Computed values

Crystal & Symmetry & Case & Functional & Remark & Result \\
\hline
added Mo atom in a-AlN & - & charge state +1, averaged over the lowest-energy site in each cell & r2SCAN & this method missed its lab check; a learned potential made the glass & distance from Mo to its nearest neighbor 2.02 Å \\
Mo interstitial in hydrogenated amorphous silicon nitride (a-SiN:H, 20 at.% H) & - & charge state +3, averaged over the lowest-energy site in each cell & r2SCAN & this method missed its lab check; the glass is a bond-switching model; the guest binds to a flaw of the glass in some cells & distance from Mo to its nearest neighbor 2.04 Å \\
Si & Fd$\bar{3}$m & Mo interstitial at the 30° Shockley partial dislocation, Burgers vector 1/6⟨112⟩, line along ⟨110⟩, glide plane (111), core structure: glide set, with its core atoms paired along the line, one defect per 15.4 Å of line & r2SCAN & - & Mo nearest-neighbour distance at the dislocation core (q = 0) 2.4 Å; q_Löwdin(Mo) at the dislocation core, defect charge q = 0 0.12 e; distance from the dislocation core center to the most stable site, q = 0 5.1 Å; ΔV/V (Voronoi) of its most favorable site in the clean core (q = 0) 2.7 % \\
Cu & Fm-3m & Mo on Cu's site at the 1/2⟨110⟩ edge dislocation, Burgers vector 1/2⟨110⟩, line along ⟨112⟩, glide plane (111), one defect per 8.7 Å of line & PBEsol & - & shortest bond length of Mo at the dislocation core 2.51 Å; q_Löwdin(Mo) at the dislocation core -0.49 e; distance of the lowest-energy site from the dislocation core centre 5.5 Å; ΔV/V (Voronoi) of its most favorable site in the clean core 5.8 % \\
Ti & P6$_3$/mmc & Mo_Ti at the (0001) I2 stacking fault & r2SCAN & - & d$_{NN}$(Mo), site closest to fault plane 2.856 Å; nearest-neighbor distance of Mo far from the fault 2.724 Å; relaxation volume far from the fault -2.2 Å³ \\
added Mo atom in a-Zn$_2$SiO$_4$ & - & charge state 0, averaged over the lowest-energy site in each cell & r2SCAN & this method missed its lab check; a learned potential made the glass; charge or spin leaves the guest in some cells; an electronic state is unsure & distance from Mo to its nearest neighbor 2.00 Å \\
added Mo atom in a-Ta$_2$O$_5$ & - & charge state +4, averaged over the lowest-energy site in each cell & r2SCAN & this method missed its lab check; a learned potential made the glass & distance from Mo to its nearest neighbor 1.88 Å \\
interstitial Mo in borosilicate glass at 4 B : 15 Si & - & charge state +1, averaged over the lowest-energy site in each cell & r2SCAN & this method missed its lab check; the glass is a bond-switching model & distance from Mo to its nearest neighbor 2.22 Å \\
interstitial Mo in organosilicate glass (SiCOH) with a CH3/Si ratio of 2/3 & - & charge state +1, averaged over the lowest-energy site in each cell & r2SCAN & this method missed its lab check; the glass is a bond-switching model & distance from Mo to its nearest neighbor 1.82 Å \\